Simulation summary

Formula; Space group; Case; Functional; Result
RuCoNiSi6; #156; +1.5% biaxial strain in the (0001) plane; PBE; "a 3.896 angstrom; lattice constant c 9.576 angstrom; mass density 5.108 g/cm³; mean nearest-neighbour distance 2.347 angstrom; minimum first-shell coordination distance d_min of Ru 2.412 angstrom; distance from ruthenium to the furthest atom in its first coordination sphere 2.508 angstrom"
Cd2OTe; #156; -; MS2; density of electronic states g(E) within roughly 0.2 eV on either side of the Fermi level 0.246 states/eV per atom
GeSn4; R-3m; +2.4% uniaxial strain along [010]; SevenNet-l3i5 (machine-learned potential); "ΔE vs. the undeformed cell 1.427 meV per atom; tension-positive uniaxial stress 0.569 GPa"
In3GaP4; #160; -; PBEsol; electron effective mass m* 0.06 mₑ